DFT results

| compound | symmetry | case | functional | remark | result |
|---|---|---|---|---|---|
| LiAg₂H₆ | P321 | - | RPBE | - | theoretical band gap 0.00 eV |
| AuCu3-type YIn3 | Pm-3m | - | DFT-PBE | doubtful | average band velocity magnitude at EF 6.595 10⁵ m/s |
| C36 NbCo₂ | - | at 5 GPa | DFT-r2SCAN | - | density of states within about 0.4 eV of the Fermi energy 1.384 states/eV per atom |
| Ru₂Ir₅Co₅ | P3m1 | - | DFT-PBEsol | - | spin polarization near EF -1.60 %; maximum local spin moment 1.604 μ_B |
| Nb₂O₅ | I4/mmm | - | MACE-MPA-0 (machine-learned potential) | - | energy relative to the Pmm2 phase 75.94 meV atom⁻¹ |
| cubic antiperovskite Ca₃PbO | - | -1% uniaxial strain along [110] | PBEsol0 | - | theoretical direct band gap 0.340 eV |
| ScCu₂GaO₄ | P3̄m1 | +3% biaxial strain in the (0001) plane, other dimensions held | PBEsol+U | - | electron effective mass m* 0.41 m0 |
| InGaPAs | P3m1 | +1.2% biaxial strain in the (0001) plane | PET-OMAD-S (machine-learned potential) | - | lowest q = 0 optical phonon frequency ν_opt (minus sign if imaginary) 50.34 cm-1 |
| CaMnSb₂ | I4/mmm | at 8 GPa | DFT-PBEsol | - | net spin moment 0.00 Bohr magnetons per atom |
| Ga₃PAs₂ | Imm2 | - | DFT-PBEsol | - | E_f -0.34 eV/atom |
| ordered Hg₀.₅Mg₀.₅S | P3m1 | +1% uniaxial strain along [0001] | BLYP | - | total energy per atom referenced to zero strain 0.530 meV atom⁻¹; uniaxial normal stress (compression negative) 0.644 GPa |
| In₂AlSbAs₂ | I4̄m2 | - | PET-MAD-S 1.6 (machine-learned potential) | - | elastic modulus C44 35.65 GPa; Poisson's ratio νH in the Hill approximation 0.292; estimated Vickers hardness (empirical correlation) 4.127 GPa; longitudinal sound speed in the polycrystalline material 4.247 km s⁻¹; aggregate shear-wave velocity VS 2.303 km s⁻¹; Debye temperature derived from elastic moduli 250.9 K |